Formula, Space group, Method, Result
GaTi3N2, P63/mmc, r2SCAN, bulk modulus 195 GPa
(101)-oriented TiV5 surface, C2/m, r2SCAN, work function 3.74 eV
Mn3CoSi, P213, r2SCAN, bulk modulus 131 GPa
CsCrV2O7, P2/c, r2SCAN, shear modulus 42 GPa; Young's modulus 104 GPa